DFT results

According to r2SCAN+rVV10//rev-vdW-DF2, SiHCl2 on the Co/Si-terminated (110) surface of CoSi2 (remark: the same calculation in rev-vdW-DF2 missed its lab check) has a reaction energy to form it from the gases HCl, SiH4 and H2 of -2.90 eV.
According to HSE06, amorphous gallium zinc oxide (Ga:Zn = 1:5 in atomic ratio) with interstitial oxygen (at a site where it rests at charge 0 as a peroxide ion, with O bonded to Ga at 1.94 Å, Zn at 2.05 Å, Zn at 2.23 Å, and O bonded to Zn at 1.97 Å, Zn at 2.14 Å, Fermi level at the conduction band minimum, against ½O2) (remark: a learned potential made the glass; not checked against measurements, and a related check on crystals missed; one site in one model) has a formation energy in charge state 0 of 0.93 eV and a formation energy in charge state -2 of -1.33 eV.
At the HISS level, interstitial oxygen near the interface between amorphous SiO2 and the underlying amorphous InGaZnO4 (0.4 Å into the amorphous InGaZnO4 from interface 2, bonded to 1 O + 1 Si at charge +1, bonded to 1 Si + 1 Zn at charge -2, Fermi level at the VBM of amorphous InGaZnO4, against O2 molecules) (remark: one site in one model; not checked against measurements) shows a defect formation energy in charge state +1 of -0.04 eV.
According to DD-PBE0, interstitial O in amorphous In-Ga-Zn oxide (In:Ga:Zn = 5:1:6) (at a site where it rests at charge 0 as a peroxide ion, with O bonded to Zn at 2.15 Å, In at 2.26 Å, Zn at 2.45 Å, and O bonded to Zn at 2.01 Å, In at 2.23 Å, Ga at 2.32 Å, Fermi level at the conduction band minimum, against ½O2) (remark: a learned potential made the glass; not checked against measurements, and a related check on crystals missed; a single hole may be bound too weakly; one site in one model; includes a lasting rearrangement of the glass) has a formation energy in charge state -1 of 0.70 eV.
At the optB88-vdW//rev-vdW-DF2 level, CH3NC(CH3)NC adsorbed on the Ru (0001) facet (remark: the same calculation in rev-vdW-DF2 missed its lab check) shows a reaction energy to form it from the gases CH4, NH3 and H2 of 3.65 eV.
According to r2SCAN+rVV10//rev-vdW-DF2, Ta(N(CH3)2)2(NH) adsorbed on N-terminated ε-TaN(10-11) (remark: the same calculation in rev-vdW-DF2 missed its lab check) has a formation energy relative to Ta(s), CH4(g), NH3(g) and H2(g) of -0.86 eV.
According to rev-vdW-DF2, CH3CNCH3* on the Si-terminated RhSi(011) surface (MnP structure type, axes b < a < c) (remark: this method missed its lab check) has a reaction energy to form it from the gases CH4, NH3 and H2 of 2.17 eV.
At the r2SCAN+rVV10//rev-vdW-DF2 level, SiN(CH3)2 adsorbed on the W (110) facet (remark: the same calculation in rev-vdW-DF2 missed its lab check) shows a ΔE_form (ref. CH4(g), NH3(g), SiH4(g), H2(g)) of -0.48 eV.
At the RPBE//rev-vdW-DF2 level, SiI2N(C(CH3)(NCH3))(CH3) adsorbed on Ru/Si-terminated CsCl-type RuSi(110) (remark: the same calculation in rev-vdW-DF2 missed its lab check) shows a formation energy with respect to gaseous CH4, NH3, SiH4, HI and H2 of 3.28 eV.
At the optB88-vdW//rev-vdW-DF2 level, SiCH3 on the Co/Si-terminated (100) surface of CoSi (remark: the same calculation in rev-vdW-DF2 missed its lab check) shows a reaction energy to form it from the gases CH4, SiH4 and H2 of -0.18 eV.
At the DD-PBE0 level, interstitial F in amorphous InGaZnO4 (at a site where it rests at charge -1 as a fluoride ion, with F bonded to Zn at 1.99 Å, Zn at 2.08 Å, Zn at 2.44 Å, Fermi level at the conduction band minimum, against ½F2) (remark: a learned potential made the glass; not checked against measurements; one site in one model) shows a formation energy in charge state -1 of -3.39 eV.
At the DD-PBE0 level, F-doped amorphous In-Ga-O (one F_O, In:Ga = 1:1) (at an O site originally bonded to Ga at 1.82 Å, In at 2.03 Å, Ga at 2.11 Å, Fermi level at the conduction band minimum, against ½F2 and ½O2) (remark: a learned potential made the glass; not checked against measurements; one site in one model) shows a formation energy in charge state +1 of -0.48 eV.
At the r²SCAN level, Cl on O's site in amorphous In-Ga-Zn oxide (In:Ga:Zn = 1:3:6) (at an O site originally bonded to Ga at 1.82 Å, Zn at 1.87 Å, Zn at 1.94 Å, Fermi level at the conduction band minimum, against ½Cl2 and ½O2) (remark: a learned potential made the glass; not checked against measurements; one site in one model; the ion has left its site, so it's more like an interstitial near a neutral vacancy) shows a formation energy in charge state -1 of 2.36 eV.
At the r²SCAN level, a neutral Nb vacancy in Nb4N3 (space group I4/mmm) (rich limits set by the pure elements or spontaneous vacancies, ignoring other compounds) (remark: not checked against measurements) shows an energy of formation at Nb-rich chemical potentials of 1.63 eV and an energy of formation at N-rich chemical potentials of 0.00 eV.
At the DD-PBE0 level, an O vacancy in amorphous In-Zn oxide (In:Zn = 1:5) (mean over sites, Fermi level at the conduction band minimum, against ½O2) (remark: a learned potential made the glass; not checked against measurements) shows a formation energy in charge state +2 of 3.37 eV.
At the HSE06 level, self-trapped holes (a peroxide at charge +2) in amorphous In-Ga-Zn oxide (In:Ga:Zn = 2:1:1) (on atoms within a few Å of an O site at the top of the valence band, originally bonded to Zn at 1.90 Å, Ga at 1.97 Å, In at 2.05 Å, Fermi level at the conduction band minimum, against the perfect film) (remark: a learned potential made the glass; not checked against measurements, and a related check on crystals missed; a single hole may be bound too weakly; one site in one model) shows a formation energy in charge state +1 of 1.77 eV.
According to optB88-vdW//rev-vdW-DF2, H adatom on Ir(111) precovered with 6.8 Cl atoms per nm² (1.03 nm² cell) (remark: the same calculation in rev-vdW-DF2 missed its lab check on clean surfaces) has an E_form (ref. H2(g)) of -0.44 eV and an adsorption energy penalty vs. the clean surface (positive = weaker binding) of 0.03 eV.
At the DD-PBE0 level, O at an interstitial site in amorphous In-Ga-Zn oxide (In:Ga:Zn = 1:4:1 at. ratio) (at a site where it rests at charge 0 as a peroxide ion, with O bonded to Ga at 1.91 Å, Zn at 1.94 Å, and O bonded to Ga at 1.86 Å, In at 2.26 Å, Fermi level at the conduction band minimum, against ½O2) (remark: a learned potential made the glass; not checked against measurements, and a related check on crystals missed; a single hole may be bound too weakly; one site in one model) shows a formation energy in charge state -1 of -0.18 eV.
According to HSE06, interstitial hydrogen near the interface between SiO2 and Si(110) (5.2 Å into the amorphous SiO2 from interface 2, bonded to 1 O at charge +1, bonded to 1 Si at charge -1, Fermi level at the VBM of Si, against H2 molecules) (remark: one site in one model; a lower state of another sort isn't counted; not checked against measurements) has a defect formation energy in charge state 0 of 2.42 eV.
According to optB88-vdW//rev-vdW-DF2, chain-C6 adsorbed on Al/Rh-terminated RhAl(110) (chain-C6: a chain of bare carbon atoms) (remark: the same calculation in rev-vdW-DF2 missed its lab check) has a formation energy w.r.t. CH4(g) + H2(g) of 11.35 eV.
At the HSE06 level, near-interface oxygen vacancy in a-Al2O3/a-InGaZn4O7 (4.1 Å into the amorphous Al2O3 from interface 1, at a site bonded to 3 Al, Fermi level at the VBM of amorphous InGaZn4O7, against O2 molecules) (remark: one site in one model; not checked against measurements) shows a defect formation energy in charge state +1 of 2.82 eV.
At the HSE06 (relaxed in HSE06) level, F at an interstitial site in amorphous In-Ga-Zn oxide (In:Ga:Zn = 3:1:1 at. ratio) (at a site where it rests at charge -1 as a fluoride ion, with F bonded to In at 2.17 Å, Ga at 2.18 Å, In at 2.21 Å, Fermi level at the conduction band minimum, against ½F2) (remark: a learned potential made the glass; not checked against measurements; one site in one model) shows a formation energy in charge state -1 of -2.77 eV.
According to HSE06 (relaxed in HSE06), F on O's site in amorphous In-Ga-Zn oxide (In:Ga:Zn = 2:3:1) (at an O site originally bonded to Ga at 1.84 Å, Ga at 1.85 Å, In at 2.16 Å, Fermi level at the conduction band minimum, against ½F2 and ½O2) (remark: a learned potential made the glass; not checked against measurements; one site in one model; the ion has left its site, so it's more like an interstitial near a neutral vacancy) has a formation energy in charge state -1 of 1.02 eV.
According to HSE06 (relaxed in HSE06), a-InGaZnO (In:Ga:Zn = 5:1:3) with one O atom replaced by F (at an O site originally bonded to Ga at 1.92 Å, Zn at 2.14 Å, In at 2.26 Å, In at 2.28 Å, Fermi level at the conduction band minimum, against ½F2 and ½O2) (remark: a learned potential made the glass; not checked against measurements; one site in one model) has a formation energy in charge state +1 of -0.66 eV and a formation energy in charge state -1 of 0.75 eV.